Simulation summary

When FeMgO$_{10}$Ti$_4$ (Amm2) (at T = 600 K) is calculated with r2SCAN+U, the frequency below which heat is carried in 100 nm grains (50%) is 88 cm-1 and the frequency below which heat is carried in 100 nm grains (90%) is 377 cm-1.
When Se$_3$Sn$_2$Te (Pm) (at T = 600 K) is calculated with r2SCAN+rVV10, the frequency below which heat is carried in 100 nm grains (50%) is 50 cm-1 and the frequency below which heat is carried in 100 nm grains (90%) is 95 cm-1.
We ran r2SCAN on Al$_3$FO$_4$ (Cc) (at T = 600 K) and found that its frequency below which heat is carried in 100 nm grains (50%) is 149 cm-1 and its frequency below which heat is carried in 100 nm grains (90%) is 435 cm-1.
When Mg$_2$Na$_3$O$_{16}$P$_5$ (P2/c) (at T = 300 K) is calculated with r2SCAN, the frequency below which heat is carried in 100 nm grains (50%) is 64 cm-1 and the frequency below which heat is carried in 100 nm grains (90%) is 310 cm-1.
When B$_2$Eu$_3$O$_6$ (C2/c) (at T = 300 K) is calculated with r2SCAN, the frequency below which heat is carried in 100 nm grains (50%) is 51 cm-1 and the frequency below which heat is carried in 100 nm grains (90%) is 128 cm-1.
We ran r2SCAN on N$_2$Se$_3$Tb$_4$ (C2/m) (at T = 600 K) and found that its frequency below which heat is carried in 100 nm grains (50%) is 59 cm-1 and its frequency below which heat is carried in 100 nm grains (90%) is 349 cm-1.
When Ga$_2$Se$_2$SrTe$_2$ (Cccm) (at T = 300 K) is calculated with r2SCAN+rVV10, the frequency below which heat is carried in 100 nm grains (50%) is 43 cm-1 and the frequency below which heat is carried in 100 nm grains (90%) is 115 cm-1.
We ran r2SCAN+U on Cr2TeO6 (P42/mnm) (at 300 K) and found that its frequency below which heat is carried in 100 nm grains (50%) is 139 cm-1 and its frequency below which heat is carried in 100 nm grains (90%) is 320 cm-1.
We ran r2SCAN on BaGa$_2$GeS$_6$ (P1) (at T = 600 K) and found that its frequency below which heat is carried in 100 nm grains (50%) is 36 cm-1 and its frequency below which heat is carried in 100 nm grains (90%) is 171 cm-1.
When Bi$_2$CaO$_6$ (P$\bar{3}$1m) (at T = 600 K) is calculated with r2SCAN, the frequency below which heat is carried in 100 nm grains (50%) is 84 cm-1 and the frequency below which heat is carried in 100 nm grains (90%) is 220 cm-1.
We ran r2SCAN on WO3 (P212121) (at 600 K) and found that its frequency below which heat is carried in 100 nm grains (50%) is 91 cm-1 and its frequency below which heat is carried in 100 nm grains (90%) is 361 cm-1.
When LaO$_{12}$Sc$_4$Y$_3$ (Pm) (at T = 300 K) is calculated with r2SCAN, the frequency below which heat is carried in 100 nm grains (50%) is 74 cm-1 and the frequency below which heat is carried in 100 nm grains (90%) is 327 cm-1.
We ran r2SCAN+U on B$_4$Cr$_3$LaO$_{12}$ (R32) (at T = 600 K) and found that its frequency below which heat is carried in 100 nm grains (50%) is 107 cm-1 and its frequency below which heat is carried in 100 nm grains (90%) is 291 cm-1.
When As$_2$Pt (Pa$\bar{3}$) (at T = 600 K) is calculated with r2SCAN, the frequency below which heat is carried in 100 nm grains (50%) is 82 cm-1 and the frequency below which heat is carried in 100 nm grains (90%) is 155 cm-1.
We ran r2SCAN on CoO$_3$PScSr$_2$ (P4/nmm) (at T = 300 K) and found that its frequency below which heat is carried in 100 nm grains (50%) is 146 cm-1 and its frequency below which heat is carried in 100 nm grains (90%) is 407 cm-1.
We ran r2SCAN+U on CrHfO$_6$Ta (P4$_2$nm) (at T = 300 K) and found that its frequency below which heat is carried in 100 nm grains (50%) is 91 cm-1 and its frequency below which heat is carried in 100 nm grains (90%) is 255 cm-1.
When Al$_3$O$_{12}$Sc$_2$Y$_3$ (Ia$\bar{3}$d) (at T = 600 K) is calculated with r2SCAN, the frequency below which heat is carried in 100 nm grains (50%) is 65 cm-1 and the frequency below which heat is carried in 100 nm grains (90%) is 330 cm-1.
When Ca$_4$GeSi (R$\bar{3}$m) (at T = 600 K) is calculated with r2SCAN, the frequency below which heat is carried in 100 nm grains (50%) is 84 cm-1 and the frequency below which heat is carried in 100 nm grains (90%) is 170 cm-1.
We ran r2SCAN on FNbO$_2$ (Cc) (at T = 300 K) and found that its frequency below which heat is carried in 100 nm grains (50%) is 98 cm-1 and its frequency below which heat is carried in 100 nm grains (90%) is 294 cm-1.
We ran r2SCAN on Ba$_4$O$_6$Pd (R$\bar{3}$c) (at T = 300 K) and found that its frequency below which heat is carried in 100 nm grains (50%) is 61 cm-1 and its frequency below which heat is carried in 100 nm grains (90%) is 201 cm-1.
We ran r2SCAN+rVV10 on Mg2HgZn2Se5 (I-4m2) (at 300 K) and found that its frequency below which heat is carried in 100 nm grains (50%) is 69 cm-1 and its frequency below which heat is carried in 100 nm grains (90%) is 116 cm-1.
When NiSO4 (Cmcm) (at 300 K) is calculated with r2SCAN+U, the frequency below which heat is carried in 100 nm grains (50%) is 117 cm-1 and the frequency below which heat is carried in 100 nm grains (90%) is 229 cm-1.
We ran r2SCAN on GaInLa$_2$O$_6$ (P2$_1$/c) (at T = 600 K) and found that its frequency below which heat is carried in 100 nm grains (50%) is 63 cm-1 and its frequency below which heat is carried in 100 nm grains (90%) is 295 cm-1.
When SrMnPF (P4/nmm) (at 300 K) is calculated with r2SCAN, the frequency below which heat is carried in 100 nm grains (50%) is 90 cm-1 and the frequency below which heat is carried in 100 nm grains (90%) is 188 cm-1.